Calculated properties

| Formula | Case | Functional | Remark | Result |
|---|---|---|---|---|
| Cl_i defect in amorphous Ga-Zn oxide, cation ratio Ga:Zn = 1:1 | mean of the values at the individual sites | HSE06 + transition-state theory with r2SCAN prefactors | a learned potential made the glass; not checked against measurements; a lower hop is often missed; one hop doesn't show how mobile it is | log10 Γ for the lowest-barrier hop of Cl to another site, Γ in s⁻¹, q = -1, 100 °C -5.5; log10 Γ for the lowest-barrier hop of Cl to another site, Γ in s⁻¹, q = -1, 250 °C -0.2; log10 Γ for the lowest-barrier hop of Cl to another site, Γ in s⁻¹, q = -1, 400 °C 2.6 |
| H_i defect in amorphous In-Zn oxide, cation ratio In:Zn = 1:1 | mean of the values at the individual sites | r2SCAN + transition-state theory | a learned potential made the glass; not checked against measurements; leaves out hops that are too fast for the theory, which lowers the mean | log₁₀ Γ (Γ in s⁻¹), minimum-barrier O-to-O proton hop, charge +1, T = 400 °C 8.3 |
| O-site Cl dopant in amorphous InGaZnO (In/Ga/Zn = 1/4/1) | mean of the values at the individual sites | HSE06 + transition-state theory with r2SCAN prefactors | a learned potential made the glass; not checked against measurements; a lower hop is often missed; one hop doesn't show how mobile it is | log10 Γ for the lowest-barrier hop of Cl to another site, Γ in s⁻¹, q = +1, 100 °C -11.1; log10 Γ for the lowest-barrier hop of Cl to another site, Γ in s⁻¹, q = +1, 250 °C -4.2; log10 Γ for the lowest-barrier hop of Cl to another site, Γ in s⁻¹, q = +1, 400 °C -0.4 |
| interstitial O in amorphous In2O3 | mean over sites | HISS + transition-state theory with r2SCAN prefactors | a learned potential made the glass; not checked against measurements; it may sooner change its charge at most sites; a lower hop is often missed | log10(rate/s⁻¹) of O-O bond migration to a new O pair, lowest barrier, q = 0, T = 100 °C -9.6; log10(rate/s⁻¹) of O-O bond migration to a new O pair, lowest barrier, q = 0, T = 250 °C -3.2; log10(rate/s⁻¹) of O-O bond migration to a new O pair, lowest barrier, q = 0, T = 400 °C 0.4 |
| an O vacancy in amorphous Ga-Sn oxide (Ga:Sn = 1:1) | mean over sites | r2SCAN + transition-state theory | a learned potential made the glass; not checked against measurements | common logarithm of the vacancy jump frequency in s⁻¹ over the lowest barrier, charge state +2, at 100 °C 3.1; common logarithm of the vacancy jump frequency in s⁻¹ over the lowest barrier, charge state +2, at 250 °C 5.9; common logarithm of the vacancy jump frequency in s⁻¹ over the lowest barrier, charge state +2, at 400 °C 7.4 |
| interstitial Cl in amorphous In-Ga-Zn oxide (In:Ga:Zn = 2:1:1) | mean over sites | r2SCAN + transition-state theory | a learned potential made the glass; not checked against measurements; a lower hop is often missed; one hop doesn't show how mobile it is | log10 Γ for the lowest-barrier hop of Cl to another site, Γ in s⁻¹, q = -1, 100 °C -8.0; log10 Γ for the lowest-barrier hop of Cl to another site, Γ in s⁻¹, q = -1, 250 °C -1.9; log10 Γ for the lowest-barrier hop of Cl to another site, Γ in s⁻¹, q = -1, 400 °C 1.6 |
| an O vacancy holding one H in amorphous In-Y oxide (In:Y = 5:1) | mean over sites | HISS + transition-state theory with r2SCAN prefactors | a learned potential made the glass; not checked against measurements; in r2SCAN it would probably ionise first at some sites | log10 of the hop rate (s⁻¹) for the lowest-barrier H jump between metal atoms, charge state +1, 100 °C -5.3; log10 of the hop rate (s⁻¹) for the lowest-barrier H jump between metal atoms, charge state +1, 250 °C 0.1; log10 of the hop rate (s⁻¹) for the lowest-barrier H jump between metal atoms, charge state +1, 400 °C 3.1 |
| (O2)_i in amorphous In–Ga–Zn–O (In:Ga:Zn = 4:1:1) | mean over near-void sites | DD-PBE0 + transition-state theory with r2SCAN prefactors | a learned potential made the glass; not checked against measurements; it may sooner change its charge at most sites; a lower hop is often missed; one hop doesn't show how mobile it is | log10 of the lowest-barrier hop rate per second for O2 migration, charge 0, at 100 °C -11.5; log10 of the lowest-barrier hop rate per second for O2 migration, charge 0, at 250 °C -4.7; log10 of the lowest-barrier hop rate per second for O2 migration, charge 0, at 400 °C -1.0 |
| an interstitial H2 molecule in amorphous InGaZnO4 (cooled at 3 K/ps) | mean over sites beside voids | HSE06 + transition-state theory with r2SCAN prefactors | a learned potential made the glass; not checked against measurements | log10 of the lowest-barrier hop rate per second for H2 migration, charge 0, at 100 °C 0.2 |
| interstitially incorporated N2 molecule in amorphous indium-zinc oxide (In:Zn molar ratio of 5:1) | mean over near-void sites | DD-PBE0 + transition-state theory with r2SCAN prefactors | a learned potential made the glass; not checked against measurements; a lower hop is often missed; one hop doesn't show how mobile it is | log10 of the lowest-barrier hop rate per second for N2 migration, charge 0, at 100 °C -11.4; log10 of the lowest-barrier hop rate per second for N2 migration, charge 0, at 250 °C -4.6; log10 of the lowest-barrier hop rate per second for N2 migration, charge 0, at 400 °C -0.8 |
| F_i defect in amorphous In-Ga oxide, cation ratio In:Ga = 3:1 | mean of the values at the individual sites | HSE06 (relaxed in HSE06) + transition-state theory with r2SCAN prefactors | a learned potential made the glass; not checked against measurements; a lower hop is often missed; one hop doesn't show how mobile it is | log10 Γ for the lowest-barrier hop of F to another site, Γ in s⁻¹, q = -1, 100 °C 0.1; log10 Γ for the lowest-barrier hop of F to another site, Γ in s⁻¹, q = -1, 250 °C 3.7; log10 Γ for the lowest-barrier hop of F to another site, Γ in s⁻¹, q = -1, 400 °C 5.7 |
| O vacancy occupied by a single H atom in amorphous In-Ga-Zn-O (In:Ga:Zn = 5:1:6) | mean of the values at the individual sites | HSE06 (relaxed in HSE06) + transition-state theory with r2SCAN prefactors | a learned potential made the glass; not checked against measurements; in r2SCAN it would probably ionise first at some sites | log10(rate/s⁻¹) at T = 100 °C, hydroxyl formation from H bound to metal, lowest-barrier hop, defect charge +1 -0.9 |
| O-site F dopant in amorphous InGaZnO (In/Ga/Zn = 4/2/3) | mean of the values at the individual sites | r2SCAN + transition-state theory | a learned potential made the glass; not checked against measurements; a lower hop is often missed; one hop doesn't show how mobile it is | log10 Γ for the lowest-barrier hop of F to another site, Γ in s⁻¹, q = +1, 100 °C -8.6; log10 Γ for the lowest-barrier hop of F to another site, Γ in s⁻¹, q = +1, 250 °C -2.4; log10 Γ for the lowest-barrier hop of F to another site, Γ in s⁻¹, q = +1, 400 °C 1.1 |
| Cl_i defect in amorphous In-Zn oxide, cation ratio In:Zn = 2:1 | mean of the values at the individual sites | r2SCAN + transition-state theory | a learned potential made the glass; not checked against measurements; a lower hop is often missed; one hop doesn't show how mobile it is | log10 Γ for the lowest-barrier hop of Cl to another site, Γ in s⁻¹, q = -1, 100 °C -6.8; log10 Γ for the lowest-barrier hop of Cl to another site, Γ in s⁻¹, q = -1, 250 °C -1.2; log10 Γ for the lowest-barrier hop of Cl to another site, Γ in s⁻¹, q = -1, 400 °C 1.9 |
| V_O-2H complex in a-InGaO with In:Ga = 1:5 | mean of the values at the individual sites | HSE06 + transition-state theory with r2SCAN prefactors | a learned potential made the glass; not checked against measurements | decimal logarithm of the per-second rate of the lowest-barrier step from two metal-bonded H to one metal-bonded H plus a hydroxyl group at 100 °C, charge 0 -1.0; decimal logarithm of the per-second rate of the lowest-barrier step from two metal-bonded H to one metal-bonded H plus a hydroxyl group at 250 °C, charge 0 3.0; decimal logarithm of the per-second rate of the lowest-barrier step from two metal-bonded H to one metal-bonded H plus a hydroxyl group at 400 °C, charge 0 5.3 |
| O_i defect in amorphous In-Ga oxide, cation ratio In:Ga = 1:1 | mean of the values at the individual sites | DD-PBE0 + transition-state theory with r2SCAN prefactors | a learned potential made the glass; not checked against measurements; it may sooner change its charge at most sites; a lower hop is often missed | log10(rate/s⁻¹) of O-O bond migration to a new O pair, lowest barrier, q = 0, T = 100 °C -4.6; log10(rate/s⁻¹) of O-O bond migration to a new O pair, lowest barrier, q = 0, T = 250 °C 0.4; log10(rate/s⁻¹) of O-O bond migration to a new O pair, lowest barrier, q = 0, T = 400 °C 3.2 |
| interstitial H in amorphous In-Mg oxide (In:Mg = 5:1) | mean over sites | r2SCAN + transition-state theory | a learned potential made the glass; not checked against measurements; in r2SCAN it would probably ionise first at some sites; leaves out hops that are too fast for the theory, which lowers the mean | log10 of the hop rate (s⁻¹) for the lowest-barrier H jump between metal atoms, charge state -1, 100 °C 2.8; log10 of the hop rate (s⁻¹) for the lowest-barrier H jump between metal atoms, charge state -1, 250 °C 5.7; log10 of the hop rate (s⁻¹) for the lowest-barrier H jump between metal atoms, charge state -1, 400 °C 7.3 |
| Cl on O's site in amorphous In-Ga-Zn oxide (In:Ga:Zn = 10:1:1) | mean over sites | DD-PBE0 + transition-state theory with r2SCAN prefactors | a learned potential made the glass; not checked against measurements; a lower hop is often missed; one hop doesn't show how mobile it is | log10 Γ for the lowest-barrier hop of Cl to another site, Γ in s⁻¹, q = +1, 100 °C -8.9; log10 Γ for the lowest-barrier hop of Cl to another site, Γ in s⁻¹, q = +1, 250 °C -2.5; log10 Γ for the lowest-barrier hop of Cl to another site, Γ in s⁻¹, q = +1, 400 °C 1.0 |
| O-site F dopant in amorphous InGaZnO (In/Ga/Zn = 2/2/1) | mean of the values at the individual sites | DD-PBE0 + transition-state theory with r2SCAN prefactors | a learned potential made the glass; not checked against measurements; a lower hop is often missed; one hop doesn't show how mobile it is | log10 Γ for the lowest-barrier hop of F to another site, Γ in s⁻¹, q = +1, 100 °C -9.5; log10 Γ for the lowest-barrier hop of F to another site, Γ in s⁻¹, q = +1, 250 °C -3.0; log10 Γ for the lowest-barrier hop of F to another site, Γ in s⁻¹, q = +1, 400 °C 0.6 |
| V_O-2H complex in a-GaZnO with Ga:Zn = 5:1 | mean of the values at the individual sites | HSE06 + transition-state theory with r2SCAN prefactors | a learned potential made the glass; not checked against measurements | log10 hop frequency per second over the lowest barrier taking two H bonded to metals to H2, charge 0, 100 °C -5.0; log10 hop frequency per second over the lowest barrier taking two H bonded to metals to H2, charge 0, 250 °C 0.2; log10 hop frequency per second over the lowest barrier taking two H bonded to metals to H2, charge 0, 400 °C 3.1 |
| V_O-2H complex in a-InGaO with In:Ga = 1:2 | mean of the values at the individual sites | HISS + transition-state theory with r2SCAN prefactors | a learned potential made the glass; not checked against measurements; only 4 of 8 sites gave a value; a larger cell would probably lower r2SCAN's barrier at some sites | log10 hop frequency per second over the lowest barrier taking two H bonded to metals to H2, charge 0, 100 °C -10.6; log10 hop frequency per second over the lowest barrier taking two H bonded to metals to H2, charge 0, 250 °C -3.7; log10 hop frequency per second over the lowest barrier taking two H bonded to metals to H2, charge 0, 400 °C 0.2 |
| F_i defect in amorphous In-Zn oxide, cation ratio In:Zn = 1:5 | mean of the values at the individual sites | DD-PBE0 + transition-state theory with r2SCAN prefactors | a learned potential made the glass; not checked against measurements; a lower hop is often missed; one hop doesn't show how mobile it is | log10 Γ for the lowest-barrier hop of F to another site, Γ in s⁻¹, q = -1, 100 °C 0.3; log10 Γ for the lowest-barrier hop of F to another site, Γ in s⁻¹, q = -1, 250 °C 4.0; log10 Γ for the lowest-barrier hop of F to another site, Γ in s⁻¹, q = -1, 400 °C 6.1 |
| interstitial hydrogen in amorphous indium–gallium–tin–zinc oxide, In:Ga:Sn:Zn = 2:1:1:2 | mean of the values at the individual sites | DD-PBE0 + transition-state theory with r2SCAN prefactors | a learned potential made the glass; not checked against measurements; only 9 of 18 sites gave a value; in r2SCAN it would probably ionise first at some sites; a larger cell would probably lower r2SCAN's barrier at most sites | log10(rate/s⁻¹) at T = 100 °C, hydroxyl formation from H bound to metal, lowest-barrier hop, defect charge -1 -1.3; log10(rate/s⁻¹) at T = 250 °C, hydroxyl formation from H bound to metal, lowest-barrier hop, defect charge -1 2.8; log10(rate/s⁻¹) at T = 400 °C, hydroxyl formation from H bound to metal, lowest-barrier hop, defect charge -1 5.2 |
| F_O in amorphous Ga-Zn oxide (Ga:Zn = 2:1) | mean of the values at the individual sites | HSE06 (relaxed in HSE06) + transition-state theory with r2SCAN prefactors | a learned potential made the glass; not checked against measurements; a lower hop is often missed; one hop doesn't show how mobile it is | log10 Γ for the lowest-barrier hop of F to another site, Γ in s⁻¹, q = +1, 100 °C -8.1; log10 Γ for the lowest-barrier hop of F to another site, Γ in s⁻¹, q = +1, 250 °C -2.1; log10 Γ for the lowest-barrier hop of F to another site, Γ in s⁻¹, q = +1, 400 °C 1.3 |